Calculated properties

Calculations on the (100) surface of WRhPt (space group I4mm) (11.0 Å film) with r2SCAN meta-GGA yield an E_vac − EF of 4.49 eV.
With DFT-LDA, we obtain for a sheet of BiSb2Te4 (space group R-3m) (1 layer) an E_vac − EF of 4.49 eV.
Calculations on a (0001)-oriented slab of Zn2Co3Ge2 (about 13 Å thick, orientation given in the ordered crystal's axes, with cadmium in place of the outermost zinc) with HSE06 hybrid DFT yield an E_vac − EF of 3.54 eV.
With HSE06 hybrid DFT, we obtain for the (10-10) surface of YScPt (space group P-62m) (6.1 Å film) an E_vac − EF of 2.98 eV.
With BEEF-vdW, we obtain for the (001) surface of Ba3Ag2Zn4 (space group C2/m) (8.9 Å film) an E_vac − EF of 2.93 eV.
With HISS, we obtain for the tetragonal HfNiAs2 (100) surface (space group P4/nmm) (5.7 Å thin film) an E_vac − EF of 4.70 eV.
Calculations on a sheet of NbSn3S8 (space group C2/m) (1 layer) with r2SCAN meta-GGA (remark: doubtful) yield an E_vac − EF of 5.76 eV.
Calculations on the (100) surface of Au6Ag2Zn3 (space group C2/m) (9.2 Å film) with SG4 yield an E_vac − EF of 4.53 eV.
Calculations on the tetragonal CrPdO4 (100) surface (space group I4_1md) (9.5 Å thin film) with DFT (PBEsol) yield an E_vac − EF of 6.02 eV.
Calculations on the orthorhombic Ni2CaP4 (100) surface (space group Fddd) (5.1 Å thin film) with DFT (PBEsol) yield an E_vac − EF of 4.39 eV.
With HSE06 hybrid DFT, we obtain for the (100) surface of alpha-WB (space group I41/amd) (7.8 Å film) an E_vac − EF of 4.66 eV.
With vdW-DF3-opt1, we obtain for the PbZr2C MAX phase (11-20) surface (8.4 Å thin film) an E_vac − EF of 3.72 eV.